First-principles data

Calculations on GaPd2BaSb (space group #129) with r²SCAN yield a reflectance (450 nm) of 38 %, a reflectance (550 nm) of 50 %, a reflectance (633 nm) of 63 % and a reflectance (650 nm) of 64 %. With r²SCAN, we obtain for La2Ir5Si4 (space group Fmmm) an electrons per atom (filled shells, La 5d) of 2.1, a band centre from the Fermi level (filled shells, La 5d) of -3.18 eV, an electrons per atom (filled shells, La 4f) of 0.2, a band centre from the Fermi level (filled shells, La 4f) of -2.33 eV, an electrons per atom (filled shells, Ir 5d) of 8.1 and a band centre from the Fermi level (filled shells, Ir 5d) of -3.53 eV. With r2SCAN+rVV10 shifted to the HSE06 gap, we obtain for CuDy2RbSe4 (space group #63) a refractive index at 589 nm (along a) of 2.77, a refractive index at 589 nm (along b) of 2.66 and a refractive index at 589 nm (along c) of 2.78. Calculations on Ta14Al (space group P42/mnm) with r²SCAN yield a mean Bader basin volume (Ta) of 18.5 Å³ and a mean Bader basin volume (Al) of 13.5 Å³.